First-principles data

compound	system	method	remark	⁶⁷Zn Fermi contact parameter a [MHz]	b(⁶⁷Zn) (hyperfine convention A∥ = a + 2b) [MHz]
zincite (zinc oxide)	silicon-vacancy pair (Si$_{\mathrm{Zn}}$–V$_{\mathrm{Zn}}$), charge +1, spin 1/2, about C1 symmetry, nucleus: Zn with 4 O at 1.94 to 2.00 Å, 2.0 Å from the atom with the most spin, the higher in isotropic coupling's size of 2 such	PBEsol on HSE06 geometries	the isotropic part lacks core polarization	-14.6	-2.31